Calculations on Tl12Ru12O41 [P3m1] with DFT-r2SCAN (remark: the magnetic order is undecided) yield a total magnetic moment per atom of 0.00 Bohr magnetons per atom.
Calculations on trigonal C5V6 with DFT-r2SCAN yield a bulk modulus of 251 GPa.
Calculations on HHf7Hg2 [I4/mmm, #139] with DFT-r2SCAN yield a formation energy per atom of -0.06 eV per atom.
Calculations on the (10-12) surface of Mg3Zr2S5 [P63/mmc] with DFT-r2SCAN yield a surface energy of 1.16 J m⁻².